r2SCAN gives cubic Ir2ZnSi [Fm-3m] a reflectance (450 nm) of 43 %, a reflectance (550 nm) of 46 %, a reflectance (633 nm) of 48 % and a reflectance (650 nm) of 48 %.
r2SCAN gives Ni5Cu2Al [I4/mmm] a reflectance (450 nm) of 62 %, a reflectance (550 nm) of 67 %, a reflectance (633 nm) of 68 % and a reflectance (650 nm) of 69 %.
r2SCAN gives trigonal Mg3AgZn8 [P3m1] a reflectance (450 nm) of 78 %, a reflectance (550 nm) of 76 %, a reflectance (633 nm) of 76 % and a reflectance (650 nm) of 75 %.
r2SCAN predicts that cubic V2WCr [F-43m] has a reflectance (450 nm) of 55 %, a reflectance (550 nm) of 59 %, a reflectance (633 nm) of 60 % and a reflectance (650 nm) of 60 %.